Calculated properties

Crystal; Symmetry; Case; Theory; Remark; Result
SnSSe; P-3m1; sheet, 2 layers; PBE+D3(BJ); -; CBM depth below vacuum 5.11 eV
zinc-blende aluminum monophosphide; F-43m; neutral point defect V_{Al}, 54-atom supercell; PBE; doubtful: the moment doesn't fit the electron count, so bands are partly filled on this k-mesh; "total spin magnetic moment of the cell 1.248 μ_B; highest spin moment of any atom 0.117 μ_B"
HfSiC2; P3m1; point defect N_{C} (next to 4 Si), N doping level: 25%; PBEsol; doubtful; "total spin magnetic moment of the cell 0.494 μ_B; highest spin moment of any atom 0.157 μ_B"
Al3Ga; C2/m; -; rev-vdW-DF2; -; near-Fermi-level density of states (DOS, window half-width ≈ 0.2 eV) 0.410 states/eV per atom
NaIO2F2; Cmcm; point defect Pb_{Na}, 1/4 substitution; LAK; doubtful: a missing or small moment may come from starting with too little spin, or none; "calculated largest energy gap near the Fermi level 2.850 eV; calculated ε(lowest unoccupied) − ε(highest occupied) 0.000 eV"
Ta3CN2; R32; point defect Bi_{Ta}, 1/12 substitution; r²SCAN; -; near-Fermi-level density of states (DOS, window half-width ≈ 0.4 eV) 0.272 states/eV per atom
GeSi3O8; P3; -; HSE06@PBE; -; calculated bandgap 6.49 eV
GaIn3Sb4; P-43m; -; PBEsol; doubtful; "isotropic aggregate V_S 1.610 km s⁻¹; θ_D from elastic constants 168.5 K"
ZnCd3S2Se2; P3m1; -; PBE; -; "calculated largest energy gap near the Fermi level 0.705 eV; calculated ε(lowest unoccupied) − ε(highest occupied) 0.705 eV"
D022 zirconium trialuminide; -; point defect Hg_{Al} (site 2 of 2), 1/27 substitution; PET-OMAD-S (machine-learned potential); -; substitution energy 0.58 eV
bcc Fe; Im-3m; (001) surface, 17.0 Å film; PBEsol; -; net magnetic moment μ 2.27 μ_B/atom
MoWS3Se; Cm; point defect Sb_{S} (site 5 of 6), Sb doping level: 16.7%; PBE; doubtful; "total spin magnetic moment of the cell 0.146 μ_B; highest spin moment of any atom 0.048 μ_B"